GGA-PBEsol gives Re incorporated on the Ta sublattice (Re_{Ta}) in anti-CdI2-type tantalum hemicarbide (sublattice concentration 1/18) a density of states within about 0.4 eV of the Fermi level of 0.312 states/eV per atom. GGA-PBEsol predicts that vanadium incorporated on the Ti sublattice in Ti2In3 (P4/m, tetragonal) (sublattice concentration 1/12) has a density of states within about 0.4 eV of the Fermi level of 0.675 states/eV per atom, a spin polarisation near the Fermi level of 0.76 %, a net spin moment of the cell of 0.253 μB and a largest spin moment on one atom of 0.418 μB. HSE predicts that Sc5Al3Ir4Co2Ni2 (Pm, monoclinic) has a density of states within about 0.4 eV of the Fermi level of 0.247 states/eV per atom, a spin polarisation near the Fermi level of 45.24 % and a largest spin moment on one atom of 1.580 μB. rev-vdW-DF2 gives HfZrAu2Ge4 (P4mm, tetragonal) a density of states within about 0.4 eV of the Fermi level of 0.440 states/eV per atom.